Computed values

Task: estimate the PBE result for Cd4Hg2SeS5 (P3m1) (remark: doubtful: it includes the strain energy of another functional's geometry).
Answer: formation energy -0.4 eV per atom

Task: estimate the SevenNet-0 (machine-learned potential) result for VTaNb2N4 (P4/mmm, tetragonal).
Answer: formation energy -0.9 eV per atom

Q: What does PET-OMAD-S (machine-learned potential) give for Y3Si2Br (P-3m1)?
A: The formation energy is -1.0 eV per atom.

Task: estimate the optB88-vdW result for ZrNbSi2 (Immm) (remark: doubtful: it includes the strain energy of another functional's geometry).
Answer: formation energy -0.4 eV per atom

Task: estimate the PBE+SOC result for MoW3 (Ama2).
Answer: formation energy 0.1 eV per atom

Task: estimate the PBE+D3(BJ) result for Hf2ZrVSe8 (P-3m1, trigonal).
Answer: formation energy -1.1 eV per atom

Q: What does PBE give for TiMoGe2Si2 (C2)?
A: The formation energy is -0.3 eV per atom.

When TiAl3 (I4/mmm) is measured, the formation enthalpy is -0.369 eV/atom.
Task: estimate the LAK result for titanium trialuminide (Pmm2, orthorhombic) (remark: doubtful: it includes the strain energy of another functional's geometry).
Answer: formation energy -0.3 eV per atom

Task: estimate the PBE result for PbRuN2 (R3m, rhombohedral) (remark: doubtful: it includes the strain energy of another functional's geometry).
Answer: formation energy 0.6 eV per atom

Q: What does PBE give for BAl2N3 (P3m1, trigonal) (remark: doubtful: it includes the strain energy of another functional's geometry)?
A: The formation energy is -1.0 eV per atom.

Task: estimate the PBE+D3(BJ) result for Al2AsBi (P-4m2, tetragonal).
Answer: formation energy -0.1 eV per atom

Q: What does SevenNet-l3i5 (machine-learned potential) give for Ga4AlSbAs4 (I-4m2, tetragonal)?
A: The formation energy is -0.3 eV per atom.

Q: What does LAK give for Ni3Sn2In2 (C2/m, monoclinic) (remark: doubtful: it includes the strain energy of another functional's geometry)?
A: The formation energy is 0.0 eV per atom.

Q: What does PBE give for Ca3Mg2Ni13 (R-3m, rhombohedral)?
A: The formation energy is -0.2 eV per atom.

Task: estimate the PBE result for HoMnGa3 (P4/mmm, tetragonal).
Answer: formation energy -0.4 eV per atom

Q: What does TPSS give for ScIn2GaO6 (R3, rhombohedral) (remark: doubtful: it includes the strain energy of another functional's geometry)?
A: The formation energy is -2.2 eV per atom.

Task: estimate the SevenNet-l3i5 (machine-learned potential) result for Co3Pb2S2 (R-3m, rhombohedral).
Answer: formation energy -0.3 eV per atom

Task: estimate the rev-vdW-DF2 result for Co6ZrPtGe5 (P-6m2, hexagonal) (remark: doubtful: it includes the strain energy of another functional's geometry).
Answer: formation energy -0.3 eV per atom

Q: What does SevenNet-0 (machine-learned potential) give for Pb2Hg2SeTe3 (Pm, monoclinic)?
A: The formation energy is -0.3 eV per atom.

Q: What does PET-MAD-S 1.6 (machine-learned potential) give for In2AlNSb2 (I-4m2, tetragonal)?
A: The formation energy is 0.0 eV per atom.

Task: estimate the PBEsol result for silver arsenide (Pmm2, orthorhombic).
Answer: formation energy 0.1 eV per atom

Task: estimate the LAK result for TiVGe2 (R-3m, rhombohedral).
Answer: formation energy -0.1 eV per atom

Q: What does PET-MAD-S 1.6 (machine-learned potential) give for ordered GeS0.5Se1.5 (C2, monoclinic)?
A: The formation energy is -0.3 eV per atom.

Q: What does PBEsol give for W2TiMoO8 (Cm, monoclinic)?
A: The formation energy is -2.2 eV per atom.

Task: estimate the PBE+D3(BJ) result for HfSeTe (P3m1).
Answer: formation energy -1.1 eV per atom

Task: estimate the PBE result for In4PbSi (R3m) (remark: doubtful: it includes the strain energy of another functional's geometry).
Answer: formation energy 0.2 eV per atom

Task: estimate the vdW-DF-cx result for ordered TiS1.5Te0.5 (P3m1, trigonal) (remark: doubtful: it includes the strain energy of another functional's geometry).
Answer: formation energy -1.2 eV per atom

Experimentally, Na2Si2O5 (phase not stated) has a formation enthalpy of -589.8 kcal/mol, or -2.842 eV/atom.
Task: estimate the PBE+D3(BJ) result for gamma-sodium disilicate (I41/a, tetragonal) (remark: doubtful: it includes the strain energy of another functional's geometry).
Answer: formation energy -2.5 eV per atom

Task: estimate the PBE+D3(BJ) result for ZrSnSe4 (P2/m).
Answer: formation energy -0.8 eV per atom

Q: What does PET-OMAD-S (machine-learned potential) give for ordered InAs0.4Sb0.6 (R3m, rhombohedral)?
A: The formation energy is -0.1 eV per atom.

Q: What does PBE+D3(BJ) give for ordered Sn0.2Si0.8C (P3m1, trigonal) (remark: doubtful: it includes the strain energy of another functional's geometry)?
A: The formation energy is 0.0 eV per atom.

Q: What does SevenNet-l3i5 (machine-learned potential) give for Co3NiGeSi3 (Pm, monoclinic) (remark: doubtful: it relaxed to a cell whose proportions differ from the given one's by over 8%)?
A: The formation energy is -0.5 eV per atom.